DFT results

ScTi2Ga4 [I4/mmm], (101) surface, 12.5 Å film by LDA => calculated band gap 0.00 eV
MgCuInTe<sub>3</sub> (010) surface [Cm], 4.4 Å film by HSE06 => ionization energy 5.64 eV
rock-salt neptunium monosulfide (001) surface, 8.1 Å film by r2SCAN => surface energy 0.54 J/m2
ReSeTe [P-1] by GLLB-SC => mean electron effective mass 2.03 m_e
thortveitite-type scandium digermanate, substitutional Rh impurity at the Sc site (RhSc), 1 in 6 by HSEsol => calculated widest gap near the Fermi level 3.898 eV, calculated gap between filled and empty levels 3.898 eV
ordered InP<sub>0.8</sub>Sb<sub>0.2</sub> [Cm], neutral native Sb interstitial (Sb<sub>i</sub>), 30-atom cell, from the pure elements by MACE-MPA-0 (machine-learned potential) => formation energy 2.69 eV
Ag2TeO3 [P21/c], (001) surface, 10.8 Å film by HSE12s => ionization energy 5.95 eV
TiMoGe<sub>4</sub> [C2/m], substitutional Zr impurity at the Ti site (ZrTi), 1 in 6 by r2SCAN => lattice constant a 9.032 Å, lattice constant b 3.321 Å, lattice constant c 6.755 Å, mean distance from the doped site to its 10 nearest neighbours 2.813 Å, change in volume per atom 1.336 %
Ba<sub>5</sub>GaSi<sub>2</sub> [I4/mcm] by HSE06 => density of states within about 0.4 eV of the Fermi level 0.717 states/eV per atom
Na2ZnSnSSe3 [Cm] by r2SCAN => mean electron effective mass 0.21 m_e
TiVC [I-42d] by PBEsol => density of states within about 0.4 eV of the Fermi level 0.562 states/eV per atom
Y4PtIn3 [P4/mmm], (110) surface, 10.0 Å film by PBEsol => surface energy 1.02 J/m2
Pt2PdAl [P4/mbm], neutral Pd-on-Al antisite, 32-atom cell by HSE03 => density of states within about 0.4 eV of the Fermi level 0.568 states/eV per atom
Ga<sub>5</sub>AlN<sub>4</sub>As<sub>2</sub> [Cm], neutral As vacancy (VAs) (next to 2 Al and 2 Ga), 36-atom cell by HSE06 (remark: doubtful) => net spin moment of the cell 0.000 μB, largest spin moment on one atom 0.000 μB
Zr4CrZn3 [P4/mmm] by r2SCAN => elastic constant C33 144.3 GPa, elastic constant C44 45.76 GPa, Poisson's ratio (Hill average) 0.339, longitudinal speed of sound in a polycrystal 4.971 km/s, transverse speed of sound in a polycrystal 2.456 km/s, elastic Debye temperature 312.9 K
MgPt<sub>6</sub>Pd [Fm-3m], substitutional Al impurity at the Mg site (AlMg), 1 in 4 by vdW-DF3-opt1 => density of states within about 0.4 eV of the Fermi level 0.997 states/eV per atom